Calculated properties

r2SCAN + spin-orbit coupling + Boltzmann transport run on Pd3In [Pm-3m] (remark: the same calculation in r2SCAN missed its lab check) finished: electron-phonon resistivity ρ_e-ph at T = 295 K = 10.7 μΩ-cm, electron-phonon resistivity ρ_e-ph at T = 373 K = 13.7 μΩ-cm, electron-phonon resistivity ρ_e-ph at T = 673 K = 24.5 μΩ-cm
r2SCAN+rVV10 run on bilayer-stepped 4H-SiC(0001):H surface, reaction SiHCl(g) + H* → SiH2Cl* (insertion in a surface bond) at a surface C atom at a step's edge, lateral cell area of 2.62 nm² finished: ΔE_ZPE of the intrinsic activation barrier (adsorbed state → TS) = -0.08 eV, ZPE correction to the transition state energy, referenced to the separated reactants = -0.04 eV, zero-point vibrational energy (ZPVE) correction to the adsorption energy of the reactant before it reacts = 0.04 eV, ΔZPE of reaction (separated reactants → product) = 0.07 eV